At the r²SCAN+rVV10 level, Cs2CaGeI6 (Amm2) shows a magnetic moment of 0.00 μB/atom.

According to r2SCAN, monoclinic B4C4Lu6O22 (C2/c) has a magnetic moment of 0.00 μB/atom.

At the rev-vdW-DF2 level, monoclinic CsHgI6Sc (P2/m) shows a magnetic moment of 0.00 μB/atom.

At the r2SCAN level, trigonal Hf2O6Si (P312) shows a magnetic moment of 0.00 μB/atom.

At the r2SCAN level, cubic AgBa2H6 (Fm-3m) (remark: the magnetic order is undecided) shows a magnetic moment of 0.03 μB/atom.

At the r2SCAN level, trigonal Ba3Ga3O14Si2V (P321) shows a magnetic moment of 0.00 μB/atom.

According to r2SCAN, RbPaO3 (Pm-3m) has a magnetic moment of 0.00 μB/atom.

At the r2SCAN level, Pd3Hg2S2 (R-3m) shows a magnetic moment of 0.00 μB/atom.

At the r2SCAN level, Sr8Al12O21Te2 (Pm) shows a magnetic moment of 0.00 μB/atom.

At the r2SCAN level, orthorhombic O7Sm3Ta (Ama2) (remark: 4f moments left out) shows a magnetic moment of 0.00 μB/atom.

According to r2SCAN, rhombohedral BaP2Zr (R-3m) has a magnetic moment of 0.00 μB/atom.

According to r2SCAN, tetragonal CuSiZr4 (I422) has a magnetic moment of 0.00 μB/atom.

At the PBE level, MnFe2IrSi2 (P-3m1) shows a magnetic moment of 0.00 μB/atom.

At the r2SCAN level, tetragonal I4TeTl6 (P4/mnc) shows a magnetic moment of 0.00 μB/atom.

At the r²SCAN+rVV10 level, cubic Cl2IK (Pa-3) shows a magnetic moment of 0.00 μB/atom.

At the r2SCAN level, cubic Co3Pa3Sb4 (I-43d) shows a magnetic moment of 0.00 μB/atom.

According to r2SCAN, monoclinic IKO3 (P21/m) has a magnetic moment of 0.00 μB/atom.

According to r2SCAN, hexagonal B2Co3Zr (P6/mmm) has a magnetic moment of 0.00 μB/atom.

At the r²SCAN+D4 level, LiAuS (Fddd) shows a magnetic moment of 0.00 μB/atom.

According to r2SCAN, orthorhombic B4OsSr (Cmmm) (remark: the magnetic order is undecided) has a magnetic moment of 0.00 μB/atom.

According to r²SCAN+rVV10, trigonal AgLuS2 (P3m1) has a magnetic moment of 0.00 μB/atom.

According to r2SCAN, tetragonal ClI4InSn2 (I4/mcm) has a magnetic moment of 0.00 μB/atom.

According to r²SCAN+rVV10, monoclinic Cr3O12RbTl2 (C2/m) has a magnetic moment of 0.00 μB/atom.

According to r2SCAN, Ba2CaTi3O9 (Amm2) has a magnetic moment of 0.00 μB/atom.